Calculated properties

Zr8C2N [C2/m] by r2SCAN → calculated bandgap energy 0.00 eV
BMn$_6$Si$_2$ [P$\bar{6}$2m] by PBEsol (remark: the magnetic order is undecided) → net magnetic moment μ 0.00 μB/atom
Ge3SeS2 [P3m1], (11-22) surface by r2SCAN+rVV10 (remark: a learned potential puts a cut that couldn't be used 0.10 J/m² lower) → E$_{vac}$ − E$_{CBM}$ (semilocal DFT) 4.18 eV, depth of the valence band maximum below the vacuum level in semilocal DFT 4.67 eV
famatinite (Cu$_3$S$_4$Sb), (111)-oriented surface by RPBE → surface energy γ 0.13 J/m^2
B$_2$GeNiO$_6$ [R$\bar{3}$] by HSE06, on the structure from r2SCAN+U, of the electrons alone, at long wavelengths → optical birefringence 0.101, index of refraction 1.860
Cu$_2$S$_3$SeSiZn [Pc], (101)-oriented surface by r2SCAN → surface energy γ 0.50 J/m^2
Mg2Ti3O8 [P63mc] by HSE06 → V/N 10.8 Å³/atom
ordered BeTe$_{0.75}$Se$_{0.25}$ [P$\bar{4}$m2] by r2SCAN+rVV10 → B$_0$ 65 GPa